Calculated properties

| compound | case | theory | remark | ratio of the out-of-plane polarization in the middle of the film to that of the bulk [%] |
|---|---|---|---|---|
| shorted capacitor of tetragonal (P4mm) PbTiO3 (001) between Ru(0001) electrodes | 11 cation planes thick, ending in TiO2, hcp Ru strained to fit the film, abrupt single-domain model | r2SCAN+rVV10 | not checked against measurements; a band edge is near the Fermi level in r2SCAN+rVV10, so carriers may spill into the film | 97 |
| a shorted capacitor of wurtzite Ga0.67Sc0.33N (0001) between W(110) electrodes | 8 cation planes thick, ordered alloy with zigzag chains of the rarer cation, bcc W strained to fit the film, single domain | r2SCAN+rVV10 | not checked against measurements; an interface reacted | 102 |